Simulation summary

Crystal; Symmetry; System; Theory; Remark; Result
Ba2ScBiN6; P4/mmm; 2 + 2 superlattice; DFT (LDA); -; electronic DOS in a window of about ±0.4 eV centered on the Fermi energy 1.028 states/eV per atom
hexagonal PtTe; #194; -; rev-vdW-DF2; doubtful: it includes the strain energy of another functional's geometry; formation enthalpy -0.05 eV atom⁻¹
CrB-type YGe; #63; -; WC; -; electronic DOS in a window of about ±0.4 eV centered on the Fermi energy 0.523 states/eV per atom
tetragonal Am2O2BrCl; #99; 1 + 1 superlattice; DFT-HSE06; -; net spin moment 2.00 μB per atom
monoclinic YGe2; #12; -; DFT-r2SCAN; -; "unit-cell parameter a 10.52 angstrom; lattice parameter b 3.915 angstrom; length of lattice vector c 6.583 angstrom; D_calc 5.924 g cm⁻³; average nearest-neighbor distance ⟨d_NN⟩ 2.667 angstrom; conventional unit-cell parameter β 104.5 deg"
monoclinic FeRuN4; #10; 1 + 1 superlattice; DFT-r2SCAN; -; "D_calc 7.098 g cm⁻³; average nearest-neighbor distance ⟨d_NN⟩ 1.550 angstrom; unit-cell parameter a 3.944 angstrom; lattice parameter b 2.656 angstrom; length of lattice vector c 4.756 angstrom; conventional unit-cell parameter β 90.86 deg"
tetragonal Ir4Co3Ni3; #123; 1 + 1 superlattice; DFT-r2SCAN; -; "electronic DOS in a window of about ±0.4 eV centered on the Fermi energy 1.208 states/eV per atom; spin polarization near E_F -24.12 %; largest local spin magnetic moment μ_spin 2.029 μ_B"
Cs2HfF4Br2; C2/m; -; DFT-r2SCAN; -; average volume per atom 28.3 Å^3/atom
cubic NaSrZnBi; #216; -; DFT-PBEsol; doubtful: the gap is so narrow that the bands may be inverted; conduction-band effective mass 0.20 m₀
orthorhombic Sr4Hg3Ga; #25; -; HSE03; -; electronic DOS in a window of about ±0.4 eV centered on the Fermi energy 0.741 states/eV per atom
monoclinic Mo4Rh2CoNi; #11; 2 + 2 superlattice; DFT-PBEsol; -; "589 nm reflectivity 64.03 %; index of refraction at 589 nm 4.625; imaginary refractive index (589 nm) 4.449; index of refraction at 193 nm 0.998; imaginary refractive index (193 nm) 2.781"
rhombohedral RbCN; #160; -; DFT-PBEsol; -; median optical transition energy 10.05 eV